Computed values

Compound; Symmetry; Functional; avg. NN distance at the Ta site (2 neighbors) [Å]
Ta2WO8; Cm; GGA-PBEsol; 1.902
TaTi5C2; Pm; GGA-PBEsol; 2.152